Calculated properties

rev-vdW-DF2 on r2SCAN+rVV10 geometries predicts that one NO molecule in H-free amorphous silicon oxycarbide with 9 at.% C (Si42C10O64 model) (deepest energy well in a single cell, centered 3.04 Å from the closest atom of the undisturbed matrix, with a closest contact of 2.99 Å between N and O) (remark: not checked against measurements; the glass is a bond-switching model; the search can miss sites where the gas takes an electron or reacts) has a binding energy of the dissolved species in the host (free gas as zero, negative if bound) of -0.33 eV.
r²SCAN predicts that an extra Ru atom in amorphous Si2N2O (charge +2, Fermi level at mid-gap, mean over cells' lowest sites) (remark: not checked against measurements; a learned potential made the glass; the guest binds to a flaw of the glass in some cells) has a dissolution energy relative to bulk Ru of 5.23 eV and a formation energy with μ_Ru set to the energy of an isolated Ru atom of -1.04 eV.
PBEsol on r2SCAN geometries gives Co on Nb's site in NbN (P-6m2) (rich limits set by the pure elements or spontaneous vacancies, ignoring other compounds) (remark: not checked against measurements) a solution energy of Co under Nb-rich conditions, relative to bulk Co of 3.52 eV and a solution energy of Co under N-rich conditions, relative to bulk Co of 0.86 eV.
r²SCAN predicts that one Al interstitial in porous carbon-doped oxide (SiCOH) with a methyl-to-Si ratio of 2/3 (in charge state +1, E_F = (E_VBM + E_CBM)/2, averaged over the most favourable site per cell) (remark: not checked against measurements; the glass is a bond-switching model) has a dissolution energy relative to bulk Al of 0.84 eV and a formation energy with μ_Al set to the energy of an isolated Al atom of -2.75 eV.
r2SCAN+rVV10 on rescaled r2SCAN geometries predicts that O trapped at a vacancy of Si in Pd2Si (P-62m) (the lowest of the inequivalent Si sites, O next to 1 Si, host Si displaced off the lattice sites, including the vacancy's formation, O taken from O2 gas, removed Si referred to the pure element) (remark: not checked against measurements) has a dissolution energy neglecting zero-point vibrations of 1.22 eV and an energy of solution corrected for zero-point vibrations using r2SCAN frequencies of 1.23 eV.
r2SCAN+rVV10 on r2SCAN geometries gives amorphous TiSi2O6 with one added K atom (in charge state +1, E_F = (E_VBM + E_CBM)/2, averaged over the most favourable site per cell) (remark: not checked against measurements; a learned potential made the glass) a dissolution energy relative to bulk K of -3.81 eV and a formation energy with μ_K set to the energy of an isolated K atom of -4.73 eV.
r²SCAN predicts that an interstitial Ir impurity in hydrogenated silicon carbonitride dielectric (amorphous SiCN:H, [H] = 39 at.%) (charge state 0, averaged over the lowest-energy site in each cell) (remark: not checked against measurements; the glass is a bond-switching model) has a dissolution energy relative to bulk Ir of 1.82 eV and a formation energy with μ_Ir set to the energy of an isolated Ir atom of -5.29 eV.
RPBE on r2SCAN geometries gives Ni_i in ditantalum carbide (Ta2C) (P-3m1, no. 164) (remark: not checked against measurements) a dissolution energy of Ni, referenced to bulk Ni of 3.52 eV.
PBEsol on r2SCAN geometries gives interstitial Ru in Ta (Im-3m) (remark: not checked against measurements) a dissolution energy of Ru, referenced to bulk Ru of 3.45 eV.
RPBE on rescaled r2SCAN geometries predicts that C bound to the N vacancy in zirconium(III) nitride (ZrN) (Fm-3m, no. 225) (6 Zr around C, vacancy creation plus C insertion, diamond and elemental N reservoirs) (remark: not checked against measurements) has a dissolution energy neglecting zero-point vibrations of 0.92 eV.
HSE06 on r2SCAN geometries gives a single interstitial Mo atom in a-SiOCN:H with 11% H (in charge state +2, E_F = (E_VBM + E_CBM)/2, averaged over the most favourable site per cell) (remark: not checked against measurements; the glass is a bond-switching model; the glass settled further in some cells) a formation energy with μ_Mo set to the energy of an isolated Mo atom of -0.47 eV.
r2SCAN+rVV10 gives one NO molecule in amorphous carbon-doped silicon oxide (SiCOH) with a methyl/Si molar ratio of two thirds (represented by Si27C18O45H54) (deepest energy well in a single cell, centered 2.71 Å from the closest atom of the undisturbed matrix, with a closest contact of 2.61 Å between O and H) (remark: not checked against measurements; the glass is a bond-switching model; the search can miss sites where the gas takes an electron or reacts) a binding energy of the dissolved species in the host (free gas as zero, negative if bound) of -0.31 eV and a vibrational zero-point contribution to the solution energy E_sol of 0.03 eV.